Computed values

Compound  Space group  Method  Result
rhombohedral Al2Pt7Ca3  No. 166  DFT (r2SCAN)  electrons per atom (filled shells, Pt 5d) 9.1; band centre from the Fermi level (filled shells, Pt 5d) -3.45 eV; electrons per atom (filled shells, Al 3p) 2.3; band centre from the Fermi level (filled shells, Al 3p) -4.32 eV
orthorhombic PdZr3S  No. 63  DFT (r2SCAN)  bulk modulus 135 GPa
monoclinic BiLa2H3  No. 12  DFT (r2SCAN)  electron effective mass 0.59 electron masses
tetragonal Sc5Ge2Bi  No. 140  DFT (r2SCAN)  site moments (Ge) -0.04 μB; site moments (Bi) -0.05 μB